Computed values

Q: What does LDA give for Cl substituting for P (site 1 of 3) in α-Zn3P2 [P42/nmc] (1 in 16)?
A: The calculated HOMO-LUMO gap is 0.000 eV.

Task: estimate the AM05 result for SrTi2Nb2O6 [Cmmm, orthorhombic].
Answer: calculated HOMO-LUMO gap 0.000 eV

Q: What does DSH give for a selenium substitutional on iodine in Ba2AgO6I [R-3, rhombohedral] (sublattice concentration 1/4)?
A: The calculated HOMO-LUMO gap is 0.000 eV, the net magnetic moment of the simulation cell (spin only) is 1 Bohr magnetons and the largest local magnetic moment (spin contribution) is 0.115 Bohr magnetons.

Task: estimate the r²SCAN result for a neutral zinc antisite on the molybdenum site in ZnMoN2 [P6_3mc, hexagonal] (32 atoms/cell).
Answer: calculated HOMO-LUMO gap 0.000 eV